Computed values

Crystal  Symmetry  Functional  net magnetic moment μ [μB/atom]
Sc10TaNb9O40  C2  r2SCAN  0.00